When a silicon-on-germanium substitution (SiGe) (site 3 of 3) in ZrCo$_6$Ge$_6$ (#71) (1 in 12) is calculated with HSE06, the density of states N(E) averaged over approximately E$_F$ ± 0.4 eV is 0.335 states/eV per atom.

We ran HSE06 on a lead-on-niobium substitution ($\mathrm{Pb_{Nb}}$) (14-fold site) in Ta$_4$Nb$_3$V (#123) (1 in 12) and found that its density of states N(E) averaged over approximately E$_F$ ± 0.4 eV is 0.958 states/eV per atom.

We ran r2SCAN on a rhodium-on-iridium substitution (RhIr) in FeIr$_3$ (#221) (1 in 24) and found that its density of states N(E) averaged over approximately E$_F$ ± 0.4 eV is 0.861 states/eV per atom, its spin polarization near E$_F$ is 22.83 %, its net spin magnetization integrated over the cell is 29.74 μ_B and its largest single-site spin moment (m$_{max}$) is 3.284 μ_B.

We ran optPBE-vdW on a neutral nitrogen-on-carbon antisite (NC) in Zr$_4$CuC$_2$N (#166) (32-atom cell) (remark: doubtful: the cells may differ in a second way, such as a distortion that only some of them made, so their differences needn't come from the stated change) and found that its density of states N(E) averaged over approximately E$_F$ ± 0.4 eV is 0.496 states/eV per atom.

We ran HSE06 on Rh$_7$In (#225) and found that its density of states N(E) averaged over approximately E$_F$ ± 0.4 eV is 0.703 states/eV per atom.

When a neutral vacancy on the gold sublattice (VAu) in TiAuIn$_2$ (#123) (32-atom cell) is calculated with r²SCAN+SOC, the density of states N(E) averaged over approximately E$_F$ ± 0.4 eV is 0.577 states/eV per atom.

We ran r²SCAN+rVV10 on Au$_4$InSnSb$_2$ (#139) and found that its density of states N(E) averaged over approximately E$_F$ ± 0.4 eV is 0.444 states/eV per atom.

When a neutral vacancy on the lanthanum sublattice (VLa) (next to 3 Ge and 3 Te) in La$_6$Ge$_2$Te$_3$S (#2) (36-atom cell) is calculated with HSE06, the density of states N(E) averaged over approximately E$_F$ ± 0.4 eV is 0.246 states/eV per atom.